First-principles data

compound, symmetry, system, experiment, functional, calculated largest spacing between adjacent energy levels near the Fermi level [eV], calculated occupied-unoccupied gap [eV]
zincblende CdS, F-43m, "Te incorporated on the S sublattice, 1/16 substitution", "undoped CdS (sphalerite, F-43m): band gap 2.4 eV", HSE06, 1.969, 1.969
AlCrF6, R-3, "neutral Cu interstitial, supercell of 32 atoms", -, N12, 1.071, 0.000